First-principles data

tetragonal Mg2PbSe4 (I-42m) / DFT-r2SCAN / electron effective mass 0.63 mₑ
orthorhombic Cd2ZrO4 (Imma) / DFT-PBEsol / orientationally averaged effective hole mass (harmonic average) 1.462 mₑ / VRH shear modulus G 37.24 GPa / modulus of elasticity (Hill average) 102.2 GPa / Voigt-Reuss-Hill Poisson ratio ν_VRH 0.372 / longitudinal sound speed in the polycrystalline material 5.347 km s⁻¹
BiCuSeTe (R-3m) / DFT-PBEsol (remark: without LO-TO splitting) / ω_max(Γ) 170 1/cm
rhombohedral SrIrGe2 (R-3m), +1.5% biaxial strain in the (0001) plane / HSE12s / cell volume per atom 21 Å³/atom
monoclinic MgZnSn2As4 (Pc), on the lattice of MgZnGe2As4 / DFT-PBEsol (remark: without LO-TO splitting) / ω_max(Γ) 353 1/cm
orthorhombic MnCu2Al3 (Cmmm) / DFT-r2SCAN / magnetization M 0.0 Bohr magnetons per atom
Cd4Hg2S3TeSe2 (Cm) / Stillinger-Weber (force field) / VRH shear modulus G 27.70 GPa / modulus of elasticity (Hill average) 71.39 GPa / maximum phonon frequency at Γ (simulation cell) 350.4 1/cm / energy of mixing ΔE_mix (reference states: Cd4Hg2S3Te3 and Cd4Hg2S3Se3, both in space group Cm) 10.43 meV atom⁻¹ / Voigt-Reuss-Hill Poisson ratio ν_VRH 0.288 / longitudinal sound speed in the polycrystalline material 3.857 km s⁻¹
orthorhombic MgRhCuIn (Pmmm) / DFT-PBEsol / ΔE_f -0.3 eV/atom
Mg2Zn3SSe4 (R3m) / DFT-PBEsol / lowest q = 0 optical phonon frequency ν_opt (minus sign if imaginary) 34.01 1/cm / mean electronic dielectric constant ε_∞ 6.044 / directionally averaged long-wavelength refractive index 2.458 / birefringence Δn (n_e − n_o) -0.052
cubic ScRuNiAl (F-43m) / DFT (LDA) / cell volume per atom 14 Å³/atom
Ru4Zn2AlGe (P4/mmm) / r2SCAN+D3(BJ)-ATM / electronic DOS in a window of about ±0.2 eV centered on the Fermi energy 0.993 states/eV per atom
cubic BaMg3Se4 (Pm-3m) / WC (remark: doubtful: it includes the strain energy of another functional's geometry) / ΔE_f -1.2 eV/atom